Compound, Symmetry, System, Method, Deformation potential constant E1 for electrons [eV]
calcite-type InBO3, R-3c, -, "strained cells' levels (r2SCAN, without spin-orbit coupling)", 9.5
orthorhombic GaLa3O6, Cmc21, -, "strained cells' levels (r2SCAN, without spin-orbit coupling)", 1.5
orthorhombic CdGeAsP, I212121, -, "strained cells' levels (r2SCAN, without spin-orbit coupling)", 7.4
HgZn2Se3, Imm2, "temperature: 600, bands: hse06, carriers: electrons, doping: 19", "strained cells' levels (r2SCAN, without spin-orbit coupling)", 5.5
CdZn2O3, Cc, -, "strained cells' levels (r2SCAN, without spin-orbit coupling)", 2.6
Cd3O2S, Cc, -, "strained cells' levels (r2SCAN, without spin-orbit coupling)", 2.1
Mg3Se2S, Cc, -, "strained cells' levels (r2SCAN, without spin-orbit coupling)", 3.0
ScAlCO, R-3m, "temperature: 300, bands: hse06, carriers: electrons, doping: 19", "strained cells' levels (r2SCAN, without spin-orbit coupling)", 2.3